Simulation summary

Crystal & System & Theory & Mean lattice thermal conductivity at 400 K by the Boltzmann equation in r2SCAN [W/(m K)] & Lattice thermal conductivity in its worst direction at 400 K by the Boltzmann equation in r2SCAN [W/(m K)] & Ratio of the best direction's lattice thermal conductivity to the worst's at 400 K by the Boltzmann equation in r2SCAN & Mean width of the phonons, as a share of their frequency, at 400 K by the Boltzmann equation in r2SCAN [%] & Share of the lattice thermal conductivity that is tunnelling between modes at 400 K by the Boltzmann equation in r2SCAN [%] & Mean lattice thermal conductivity in grains of 20 nm at 400 K by the Boltzmann equation in r2SCAN [W/(m K)] \\
\hline
rhombohedral perovskite LaAlO$_{3}$ & temperature: 400, grain: 20 & Boltzmann equation in r²SCAN & 7.73 & 7.27 & 1.19 & 2.9 & 11 & 5.88 \\